First-principles data

| formula | symmetry | theory | computed band-gap energy [eV] |
|---|---|---|---|
| V8Ni3Co | Pm-3m | revPBE | 0.00 |